DFT results

ordered CdS0.2Te0.8 (Cm)
functional: PET-OMat-S+D3(BJ) (machine-learned potential)
formation energy: -0.41 eV per atom